{"compound": "F2HNZn2", "space_group": "Cc, monoclinic", "method": "derived from HSE06, and from the study of self-trapping (r²SCAN, with the carrier's self-interaction removed), with any spin-orbit correction", "calculated separation of the self-trapped hole level from the CBM (any SOC correction included in the gap) [eV]": 2.11}
{"compound": "Bi4K5S8SbSe2", "space_group": "R-3m, rhombohedral", "method": "r²SCAN+rVV10", "net spin moment [μB per atom]": 0.00}
{"compound": "Ba3SnMo4O16", "space_group": "C2", "method": "HSE06 hybrid DFT", "calculated E_g [eV]": 4.08}
{"compound": "As17H17S23", "space_group": "P1, triclinic", "system": "neutral vacant As site, μ_As at the As-rich limit", "method": "r²SCAN+rVV10", "ΔE_f [eV]": 0.83}
{"compound": "Sm-Pt-In compound SmPt4In", "space_group": "F-43m, cubic", "method": "r2SCAN meta-GGA", "modulus of rigidity (G) [GPa]": 57, "Young's modulus [GPa]": 154}
{"compound": "BaCHfInOSc2(001) surface", "space_group": "P4/nmm, tetragonal", "method": "r2SCAN meta-GGA", "vacuum work function [eV]": 1.69}
{"compound": "calcium cadmium oxide Ca5Cd2O7", "space_group": "R-3m, rhombohedral", "method": "HSE06 hybrid DFT", "calculated smallest direct gap [eV]": 4.08, "calculated energy gap including spin-orbit interaction [eV]": 4.07}
{"compound": "Cd3BeTe4", "space_group": "P63mc", "method": "r²SCAN+rVV10", "calculated E_g [eV]": 1.69}